Calculations on a freestanding (001)-oriented tetragonal ZrO2 (P42/nmc) thin film with a thickness of 6 cation layers (indexed with a = 3.6 Å, b = 3.6 Å, c = 5.2 Å, (1×2) surface cell, unpassivated) with r²SCAN+rVV10 (remark: not checked against measurements) yield a mean cation q_Bader (cation layer 1 from the surface, two-face average) of 2.60 e, a mean cation q_Bader (cation layer 2 from the surface, two-face average) of 2.67 e and a mean cation q_Bader (cation layer 3 from the surface, two-face average) of 2.68 e. With r²SCAN+rVV10, we obtain for a freestanding (112)-oriented tetragonal Hf0.5Zr0.5O2 (P42/nmc) thin film with a thickness of 3 cation layers (Miller indices refer to a 3.6 × 3.6 × 5.2 Å cell, alternating Hf and Zr planes, clean surfaces, symmetry-constrained) (remark: not checked against measurements; keeps its phase only while its symmetry is held) a mean cation q_Bader (cation layer 1 from the surface, two-face average) of 2.59 e and a mean cation q_Bader (cation layer 2 from the surface, two-face average) of 2.61 e. With r²SCAN+rVV10, we obtain for a freestanding HfO2 membrane with (100) faces and 6 cation layers, derived from the antipolar orthorhombic Pbca polymorph (indices based on a 10.0 × 5.2 × 5.0 Å unit cell, F substituted for 2 O per 26 Å² on each face, 2 F per O removed) (remark: not checked against measurements) a mean cation q_Bader (cation layer 1 from the surface, two-face average) of 2.75 e, a mean cation q_Bader (cation layer 2 from the surface, two-face average) of 2.67 e and a mean cation q_Bader (cation layer 3 from the surface, two-face average) of 2.66 e.